DFT results

[DFT (PBE)] strontium tin molybdenum oxide SrSnMoO6 [P312], (11-20) face, 8.0 Å slab: E_vac − E_VBM = 6.9 eV
[r2SCAN meta-GGA] PdZnAl4 intermetallic [I422], (100) face, 12.4 Å slab (remark: doubtful): density of states within about 0.2 eV of the Fermi energy = 0.366 states/eV per atom
[r2SCAN meta-GGA] Zn4Se2TeS [I-42m]: bulk modulus = 64 GPa
[PBE+D3(BJ)] BiSbTe3 [C2/m], atomically thin sheet, 1-layer: cleavage energy = 0.5 J m-2
[PET-MAD-S 1.6 (machine-learned potential)] In3PAs2 [P3m1]: average volume per atom = 27 A^3/atom
[DFT (PBEsol)] HgSO4 [Pmn21], (100) face, 13.1 Å slab: E_vac − E_VBM = 7.6 eV
[MACE-MPA-0 (machine-learned potential)] 1T-HfSe2 [P-3m1], sheet, 1 layer (remark: doubtful: it includes the strain energy of another functional's geometry): heat of formation = -1.3 eV per atom
[DFT (PBEsol)] ScAl3N4 [Pm-3m]: average volume per atom = 9 A^3/atom
[DFT (PBE)] TaWC [P3m1], O substituting for C, 1 in 9: density of states within about 0.4 eV of the Fermi energy = 0.401 states/eV per atom
[DFT (PBE)] Ni3Ir [Pm-3m]: density of states within about 0.4 eV of the Fermi energy = 1.810 states/eV per atom, isotropic shear modulus μ (Hill approximation) = 106.7 GPa, polycrystalline Young's modulus (Hill) = 278.3 GPa, mixing energy relative to Ir and Ni in the Fm-3m structure = 40.57 meV atom⁻¹, Hill-averaged Poisson ratio = 0.305, polycrystalline longitudinal sound velocity = 5.416 km/s
[DFT (PBE)] LaSbOSe2 [P4/nmm]: heat of formation = -1.7 eV per atom
[DFT (PBE)] Sb2AsPO10 [C2]: crystal density = 4.494 g/cm^3, mean nearest-neighbour distance = 1.724 Å, cell length a = 6.860 Å, b-axis length = 8.472 Å, unit-cell parameter c = 7.169 Å, conventional-cell β = 115.4 degrees
[SevenNet-0 (machine-learned potential)] cesium lithium indium chloride Cs2LiInCl6 [R-3m]: heat of formation = -1.7 eV per atom
[r2SCAN+D3(BJ)-ATM] Cs2RbTaO8 [I-42m], N substituting for O (7-fold site), 1 in 16: total magnetization of the cell = 1 μ_B, maximum atom-resolved spin moment = 0.340 μ_B
[revTPSS] InGaSeTe, point defect Cd_In in a sheet, Cd doping level: 25% (remark: doubtful): work function Φ = 5.3 eV
[DFT (PBE)] ZrSi2-type HfSi2, (110) face, 14.3 Å slab: work function Φ = 3.2 eV; vs experimental value: HfSi2 (Cmcm): work function 4.51 eV (298 K)